DFT results

| formula | symmetry | system | method | remark | result |
|---|---|---|---|---|---|
| an S vacancy with added F near the interface of amorphous SiO2 on monolayer MoS2 | - | 1.5 Å into the monolayer MoS2 from interface 1 | HISS | one site in one model; not checked against measurements | binding energy of F relative to a free F atom (positive if bound), charge state +1 before and after binding 5.42 eV; binding energy of F relative to a free F atom (positive if bound), charge state 0 before and after binding 4.44 eV; binding energy of F relative to the free atom (positive = bound), Fermi energy at the valence band edge of monolayer MoS<sub>2</sub> 5.37 eV; E<sub>b</sub> (>0 bound, free F atom reference) at midgap E<sub>F</sub> in ML MoS<sub>2</sub> 4.44 eV |
| trigonal divanadium nitride | P-31m | Si interstitial migration | r2SCAN meta-GGA | - | Bader charge on Si at the saddle point -0.28 e; Si magnetic moment at the saddle point 0 μ_B; relaxation volume ΔV<sub>rel</sub> at the transition state 13.6 Å³; d<sub>min</sub>(Si-V) at the TS 2.10 Å; d<sub>min</sub>(Si-N) at the TS 2.57 Å |
| silicon | - | substitutional Pt dopant adjacent to interstitial O (Pt<sub>Si</sub>–O<sub>i</sub>), overall spin moment 0 μB when the defect charge is 0, 1 μB when it is -1 | HSE06 hybrid DFT | - | offset ΔQ of the potential energy curve minima for charge states 0 and -1 1.59 amu^½ Å; maximum displacement of any atom between the q = 0 and q = -1 geometries 0.10 Å |
| short-circuited TiN(001)/PbZr<sub>0.5</sub>Ti<sub>0.5</sub>O<sub>3</sub>(001)/TiN(001) heterostructure with PbZr<sub>0.5</sub>Ti<sub>0.5</sub>O<sub>3</sub> in the tetragonal P4mm phase | - | 16 cation planes thick, ending in (Zr,Ti)O2 below and PbO above, ordered alloy, rock-salt TiN strained to fit the film, abrupt single-domain model, polarized toward the top interface | RPBE on r²SCAN+rVV10 geometries | not checked against measurements; the electrode is strained by up to 5.5%; sensitive to spin; a band edge may be pinned at the Fermi level | normal component of the electric field within the film (negative if directed against the polarisation) -0.1 MV/cm |
| Ta at the Σ3 (111)[1-10] symmetric tilt grain boundary in bcc W | - | substitutional at W site, 5.75 solute atoms/nm² | r²SCAN + Landauer transport | this method missed its lab check on pure metals' clean boundaries; the functionals differ widely on the added resistance; may not be converged | segregation-induced change in GB specific resistance 0.070 fΩ m²; RA 1.54 fΩ m²; mean electron reflection probability 56.5 %; Landauer conductance per unit cross-sectional area 0.3678 ×10¹⁵ S/m² |
| interstitial O near the Si(111)/SiO<sub>2</sub> interface | - | 0.5 Å into the Si from interface 2, bonded to 2 Si at charge 0, Fermi level at the VBM of Si, against O2 molecules | HSE06 hybrid DFT | one site in one model; not checked against measurements | formation energy of the defect with charge q = 0 -3.15 eV |
| p(2×1)-O/Mo(110) (0.5 ML, threefold hollow) | - | C atom (bonded to H, 2 C and Hf; one of 10 alike) of intact adsorbed HfCp2Cl2, adsorbed at an areal density of 0.89/nm² | r²SCAN ΔSCF on r²SCAN+rVV10 geometries | its lab check passed, but had no case like this; the hole is probably overscreened in this small cell | C 1s core-level binding energy (CLBE, Fermi-level reference, aligned to one measured peak) 285.22 eV |
| reaction CH3OH* → CH3* + OH* on Ru(0001) precovered with 2.9 tmm per nm² | - | 1.02 nm² cell, tmm: trimethylenemethane | RPBE//rev-vdW-DF2 | a lower path, on which other bonds change too, may exist; only an estimate, as no saddle converged | activation energy (E<sub>a</sub>) relative to the adsorbed reactant state 2.81 eV; reverse activation barrier from the separately adsorbed products 2.04 eV; apparent activation energy relative to the gas-phase reactant 2.87 eV |